First-principles data

a shorted capacitor of wurtzite AlN (0001) between NiAl(110) electrodes, 8 cation planes thick, CsCl-type NiAl strained to fit the film, abrupt single-domain model, planes counted from the interface that the polarization points away from
functional: r2SCAN+rVV10
remark: not checked against measurements; the electrode is strained by up to 6.0%
average cation Bader charge in cation layer 7: 2.39 e
average cation Bader charge in cation layer 8: 2.27 e

the first transition state in the aqueous oxidation of the Si-Si bond of Si(OH)3-SiH3 (a cluster model of silicon) by H2O2 with HF, 3 further explicit waters, etchant at 1 mol/L, its parts already together, multistep oxidation; at this point: Si-O forms and H transfer
functional: ωB97M-V/SMD//B3LYP-D4
Wiberg bond index of the Si–Si bond to the leaving group: 0.87
IAO atomic charge at the Si centre: 1.51 e
IAO charge q(Si) of the leaving atom: 0.28 e
Wiberg bond index (WBI) for the incipient Si–O bond: 0.33

low-density amorphous SiO2, one HF molecule, at one cell's bottleneck, in a ring of 11 Si and 11 O atoms, centred 2.77 Å from the nearest atom of the undisturbed glass, closest contact H to O 1.93 Å
functional: transition-state theory on r2SCAN+rVV10
remark: not checked against measurements; the glass is a bond-switching model; one of the path's saddles is unconfirmed, so the barrier may be too low; a lower path may be missing; uncertain by an order of magnitude or more; a real film may be far more permeable
log_10 of the 200 °C dilute-gas permeability through that cell, expressed in mol s⁻¹ m⁻¹ Pa⁻¹: -12.2
log_10 of the 400 °C dilute-gas permeability through that cell, expressed in mol s⁻¹ m⁻¹ Pa⁻¹: -12.7
log_10 of the 900 °C dilute-gas permeability through that cell, expressed in mol s⁻¹ m⁻¹ Pa⁻¹: -13.1

In-Ga-Zn oxide (amorphous, 1:1:4 metal atomic ratio), O atom (neighbours Zn at 1.95 Å (which has 4 O), Zn at 1.97 Å (4 O), Zn at 1.99 Å (2 O), Zn at 2.01 Å (3 O); 2.48 Å from the defect) at an O vacancy holding one H (charge -1; as H on metal; the missing O was bonded to 1 In and 3 Zn; nearest metals Zn at 1.6 Å, Zn at 1.8 Å, In at 2.0 Å, Zn at 2.1 Å and Zn at 3.5 Å)
functional: LAK ΔSCF on r2SCAN geometries
remark: not checked against measurements; a learned potential made the glass; it may ionize in a larger cell; metals trap two of the electrons, and in HSE06 such forms are almost never as stable as charge +1; without the cell's charged background, about 0.2 eV higher per unit of positive charge
O 1s BE shift vs. mean O BE of the defect-free film: -0.07 eV

a shorted capacitor of tetragonal (P4mm) PbZr0.5Ti0.5O3 (001) between Ag(001) electrodes, 17 cation planes thick, ending in PbO, ordered alloy, fcc Ag strained to fit the film, single domain, at the interface that the polarization points away from
functional: r2SCAN+rVV10
remark: not checked against measurements; an interface reacted
distance between the film's outermost cation plane and the first electrode plane: 2.51 angstrom
vertical buckling in the electrode's terminating layer at the interface: 0.00 angstrom
electrode Bader charge (half nearest the interface): 2.48 e/nm²
mean Bader charge on the outermost oxygen atoms of the film: -1.17 e
Δz_max of the film's O beyond its outermost cations: 1.14 angstrom

a shorted capacitor of wurtzite Al0.67Sc0.33N (0001) between Al(111) electrodes, 8 cation planes thick, ordered alloy with zigzag chains of the rarer cation, fcc Al strained to fit the film, abrupt single-domain model, with 1 N removed and 1 O added for each outermost cation at its top interface, polarized toward the top interface, at the interface that the polarization points toward
functional: r2SCAN+rVV10
remark: not checked against measurements; an electrode reconstructed
distance between the film's outermost cation plane and the first electrode plane: 2.37 angstrom
vertical buckling in the electrode's terminating layer at the interface: 0.06 angstrom
electrode Bader charge (half nearest the interface): -1.25 e/nm²
mean Bader charge on the outermost oxygen atoms of the film: -1.70 e
Δz_max of the film's O beyond its outermost cations: -0.85 angstrom

F⁻ coordination to the [HfF3(H2O)5]⁺ cation in water, giving neutral [HfF4(H2O)2] with loss of 3 H2O
functional: r2SCAN-D4/SMD//B3LYP-D4 with 12 explicit outer waters
remark: the same calculation in ωB97M-V/SMD missed its lab check; the method's mean absolute error on like measurements is 1.9 log units
log stability constant (log₁₀ K) at 25 °C: 3.4

dissociation step *CHCHCH → *C2H2 + *CH on the Al-terminated (001) facet of theta-phase CuAl2
functional: rev-vdW-DF2
remark: this method missed its lab check; a much lower path may exist
barrier height from the adsorbed reactant to the transition state: 1.59 eV

SiHI_ads → SiI_ads + H_ads on silicon-terminated TiSi2(111) with the C54 structure
functional: rev-vdW-DF2
silicon-hydrogen distance in the activated complex (bond being broken): 2.07 angstrom
transition-state imaginary-mode wavenumber with immobile slab atoms, sign dropped: 525 cm-1
Bader charge on the adsorbate in the transition state (net): -0.63 e
ΔZPE‡ (forward): -0.07 eV

gas-phase dissociative electron attachment e⁻ + AlMe2(PH3) → AlMe(PH3)⁻ + CH3
functional: r2SCAN-D4//ωB97X-D3(BJ)
remark: not checked against measurements
thermodynamic threshold energy at 0 K: 1.94 eV

SiH2F–GeH3 + H2O (aqueous Si–Ge cleavage, SiGe cluster model), 3 further explicit waters, in pure water, associative path
functional: PBE0-D3(BJ)/SMD//B3LYP-D4
remark: this method missed its lab check
relative Gibbs energy of the pre-reactive complex (25 °C, separated reactants as zero): 21.2 kJ/mol
ΔG(INT1, adduct) at 25 °C relative to separated reactants: 61.1 kJ/mol
free energy of the second transition state (Si–Ge bond breaking) relative to the isolated reactants at 25 °C: 70.5 kJ/mol
Gibbs energy of the 2nd intermediate with respect to the infinitely separated reactants at 25 °C (bond ruptured, new group attached to the centre): 54.9 kJ/mol
Gibbs free energy of TS3 (2 H transfers) relative to the separated reactants at 25 °C: 52.1 kJ/mol
relative Gibbs energy of the post-reaction complex (25 °C, separated reactants as zero): -65.8 kJ/mol

amorphous InGaZnO4 (cooled at 3 K/ps), O atom (neighbours Ga at 1.81 Å (which has 3 O), Zn at 1.89 Å (4 O), In at 2.16 Å (6 O); 2.97 Å from the defect) at an O vacancy (charge +1; the missing O was bonded to 1 In, 1 Ga and 2 Zn; nearest metals Ga at 1.8 Å, Zn at 2.1 Å, Zn at 2.5 Å, In at 2.6 Å and Ga at 3.5 Å)
functional: DFT (r2SCAN)
remark: a learned potential made the glass; it may ionize in a larger cell; this form is never the stable one in HSE06
s-like net spin within the atom's PAW radius: 0.005 electrons
on-site p spin magnetisation within the PAW radius: 0.043 electrons

intermediate in the aqueous cleavage of the Si-O bond of Si(OCH3)2(CH2OC(O)(C(CH3)(=CH2)))-OCH3 by OH⁻, 3 further explicit waters, etchant at 1 mol/L, associative path; at this point: adduct
functional: B3LYP-D4/C-PCM
r(Si–O_leaving): 1.790 angstrom

bare W(110) surface, HfI4 adsorbed on a full inhibitor layer of butanethiol (bound by BuSH → C4H9* + S* + ½ H2; 2.7 per nm²), less one molecule per cell,, 1.48 nm² cell, gas at 10 Pa
functional: transition-state theory on optB88-vdW//r2SCAN+rVV10
remark: not checked against measurements; with estimated vibrations
log10 of the equilibrium fractional coverage by the intact molecule at 250 °C, ignoring reactions: 0.0

wurtzite-type Al0.67Sc0.33N containing Ge at 6.25% of cation sites and charge-balancing cation vacancies at 2.08% of cation sites, stress-free, one quasi-random Al28Sc16Ge3N48 cell
functional: hybrid DFT (HSE06)
remark: the same calculation in r2SCAN+rVV10 missed its lab check
k_t^2: 21.6 %

gaseous SiMe(OEt)3, name: triethoxy(methyl)silane
functional: binary-encounter-Bethe (BEB) theory on Hartree-Fock orbitals with an ωB97M-V threshold
remark: not checked against measurements
maximum total electron ionization cross section σ_max: 25.2 Å²
peak position of the electron-impact ionization cross section: 82 eV

amorphous In-Ga-Zn oxide (In:Ga:Zn = 1:1:2), O atom (bonded to 3 Zn; to 4 Zn without the defect; 2.08 Å from the defect) at an O vacancy (charge +2; the missing O was bonded to 1 In and 3 Zn; nearest metals Zn at 2.0 Å, Zn at 2.0 Å, Zn at 2.3 Å, In at 2.4 Å and In at 3.3 Å)
functional: HSE06 on r2SCAN geometries
remark: such values missed their lab check; a learned potential made the glass; includes a lasting rearrangement of the glass
C_Q(¹⁷O): 4.27 MHz

gaseous PCl4
functional: ωB97M-V//PBE0-D3(BJ)
spin multiplicity of the lowest-energy spin state: 2

bare Au(111), ordered monolayer of the carboxylic acid C19H38O2 (R-COOH → RCOO* + ½ H2, R = octadecyl), 5.49 molecules per nm², 2 per cell
functional: BEEF-vdW on rev-vdW-DF2 geometries
remark: not checked against measurements; without the herringbone reconstruction
ΔE_rxn per molecule (vs uncoated surface + gas, negative if favourable): -0.24 eV
WF of the uncoated surface: 5.37 eV

atomic Cl on the Al/Rh-terminated RhAl(110) surface, 1.3 Cl atoms/nm², most stable site
functional: BEEF-vdW on rescaled rev-vdW-DF2 geometries
remark: the same calculation in rev-vdW-DF2 missed its lab check on pure metals
adsorption energy (Cl taken from gaseous HCl minus ½ H2, negative if exothermic): -1.08 eV

bare monoclinic HfO2(-111), etch step HCl(g) → Cl (on 1 Hf) + H (on 1 O) (HCl splitting its H-Cl bond, starting over Hf and O), 1.31 nm² cell
functional: r2SCAN+rVV10
remark: not checked against measurements
E(product) − E(separated reactants): -2.16 eV

a free-standing (101) film of 5 cation layers cut from tetragonal (P42/nmc) ZrO2, indexed on a 3.6 × 3.6 × 5.2 Å cell, in-plane lattice relaxed, with areas as cut, bare
functional: r2SCAN+rVV10
remark: not checked against measurements
⟨M–O⟩ bond length of 3-coordinated surface O atoms: 2.20 angstrom
average net atomic charge (Bader) of surface oxygen with 3 cation neighbors: -1.34 e
⟨M–O⟩ bond length of 4-coordinated surface O atoms: 2.19 angstrom
average net atomic charge (Bader) of surface oxygen with 4 cation neighbors: -1.34 e

single Fe atom on freestanding pristine monolayer HfS2 in the 1T phase, where it lands, in a periodic sheet of 48 atoms
functional: r2SCAN+rVV10
HOMO level, with the atom-side vacuum level as zero: -5.79 eV
LUMO energy referenced to vacuum at the atom-bearing face: -4.83 eV

an O vacancy holding one H in amorphous In-Zn oxide (In:Zn = 1:2)
functional: hybrid DFT (HSE06)
remark: a learned potential made the glass; not checked against measurements; leaves out levels buried in the valence band; some of its traps are shallow in r2SCAN, and may ionise in a larger cell
site-to-site standard deviation of the filled Kohn-Sham defect level, q = -1: 0.39 eV

BF3 adsorbate on Mo(110)
functional: r2SCAN+rVV10//rev-vdW-DF2
remark: the same calculation in rev-vdW-DF2 missed its lab check on binding energies
ΔG of adsorption at 200 °C and a pressure of 10 Pa, harmonic adsorbate model: 0.30 eV
ΔG of adsorption at 300 °C and a pressure of 10 Pa, harmonic adsorbate model: 0.54 eV
ΔG of adsorption at 400 °C and a pressure of 10 Pa, harmonic adsorbate model: 0.78 eV

bare TiN(100), reaction [C4H12NSi]* + Hf(NMe2)4 → NMe2* + [C4H12NSi]Hf(NMe2)3* (Hf(NMe2)4 = tetrakis(dimethylamido)hafnium) at a full inhibitor layer of bis(dimethylamino)dimethylsilane (bound by SiMe2(NMe2)2 → SiC4H12N* + C2H6N*; 1.1 per nm²), 1.78 nm² cell, gas at 10 Pa
functional: transition-state theory on rev-vdW-DF2//r2SCAN+rVV10
remark: not checked against measurements; a higher saddle may lie on the way; an unconfirmed saddle; other bonds change too; with estimated vibrations
Arrhenius activation energy E_a with the adsorbed state as initial state, T = 250 °C: 2.58 eV
log10 of the surface reaction rate constant relative to the adsorbed state, k in s⁻¹, T = 250 °C: -17.1
common logarithm of the rate coefficient for the reverse process (per second) at 250 °C: 3.9
log10 of the forward rate per site in s⁻¹ at 250 °C, ignoring the reverse reaction: -26.6

disordered RuO2 on Ru(0001) with an OH density of 3.8 nm⁻² (ruthenium native-oxide model), reaction O-H* + MoF6 → O-MoF5* + HF, 1.57 nm² cell
functional: r2SCAN+rVV10
remark: one patch of a glass that a learned potential made; the reference surface relaxed to a lower form
newly formed Mo-O bond length in the product: 1.87 angstrom

wet-etch step in which HBr in water breaks the In-Sb bond of the InSb cluster model InCl2(H2O)-SbH2, 3 further explicit waters, etchant at 1 mol/L, its parts already together, a path on which the metal first binds the new group
functional: PBE0-D3(BJ)/SMD//B3LYP-D4
remark: this method missed its lab check; the change with temperature is unreliable; the metal has fewer neighbors than in many solids, so may react far more easily than its film; the metal may hold too few waters; ωB97M-V's barriers on metals are below measured ones
log10 of the Eyring rate constant per bond (s⁻¹) at 80 °C and 1 M preassociated etchant: 0.8

a-Ta2O5 with an OH site density of 4.7 sites/nm², tricarbonyl(trimethylenemethane)ruthenium adsorbed on a full inhibitor layer of acetylacetone (enol) (bound by Hacac + OH* → C5H7O2* + H2O; 3.1 per nm²), less one molecule per cell,, 1.27 nm² cell, gas at 10 Pa
functional: transition-state theory on rev-vdW-DF2//r2SCAN+rVV10
remark: not checked against measurements; one patch of a glass that a learned potential made; the slab has a lower form; with estimated vibrations
log10 of the equilibrium fractional coverage by the intact molecule at 250 °C, ignoring reactions: -7.0

gas-phase reaction Mo(OEt)6 + H2O → Mo(OH)(OEt)5 + EtOH
functional: transition-state theory on ωB97M-V//PBE0-D3(BJ)
remark: not checked against measurements; the barrier from the reactants' complex may be much higher
log10 of the pseudo-first-order rate constant in s⁻¹ at 100 Pa of co-reactant and 200 °C: -5.6
log10 of the pseudo-first-order rate constant in s⁻¹ at 100 Pa of co-reactant and 300 °C: -4.3
log10 of the pseudo-first-order rate constant in s⁻¹ at 100 Pa of co-reactant and 400 °C: -3.4

Ta at the Σ5 (210)[001] symmetric tilt grain boundary in fcc Ir, substituting for Ir, 1.21 solute atoms per nm²
functional: r2SCAN + Landauer transport
remark: this method missed its lab check on pure metals' clean boundaries; may not be converged
added area-specific resistance vs. the undoped boundary: 0.077 fΩ m²
RA product: 0.533 fΩ m²
1 − T̄ (T̄ = mean electron transmission probability): 52.2 %
areal Landauer conductance: 0.9805 ×10¹⁵ S/m²

MnP-type NiSi in Pnma, Au_Ni-V_Ni complex, in the lowest form on its migration path
functional: RPBE
remark: a rival form or path lies close; not checked against measurements
P_min, lowest principal value of the elastic dipole tensor P_ij (P > 0 for expansion): 5.8 eV
intermediate eigenvalue of the elastic dipole tensor (positive for lattice expansion): 6.0 eV
P_1 (elastic dipole principal values ordered P_1 ≥ P_2 ≥ P_3, positive for dilatation of the crystal): 6.0 eV